formula; symmetry; method; volume [Å³ per atom]
Ag1 Ge1 Y1; P6₃mc, #186; BEEF-vdW; 22